First-principles data

(11-20)-oriented TaVCrC2 surface (space group R3m, no. 160), 7.4 Å thick layer | r2SCAN meta-GGA (remark: doubtful) | net magnetization 0.32 μB/atom
Cs2RbAlCl6 (space group Fm-3m), K substituting for Rb, 1 in 4 | DFT (PBEsol) | substitutional energy -0.11 eV
L12 Ni3Sn (space group Pm-3m, no. 221), silver on the tin site (AgSn), on 1 of 8 sublattice sites | SCAN (remark: doubtful: it includes the strain energy of another functional's geometry) | substitutional energy 2.11 eV
Au2Ag7Ga2 (space group C2/m), (010) surface, 8.0 Å film | r2SCAN meta-GGA | ⟨d_NN⟩ 2.623 Å | geometric slab thickness excluding atomic radii 7.254 Å | closest atom–atom distance 2.528 Å